Calculated properties

* Bi₂Te₂Se, sheet, biaxial in-plane strain ε = +2%: PBE+D3(BJ) calculated energy band gap 0.87 eV
* ordered Ga₀.₅Al₀.₅As (P3m1): PET-OMat-S (machine-learned potential) lowest optical-branch frequency at the BZ center (negative for an imaginary mode) 63.08 cm-1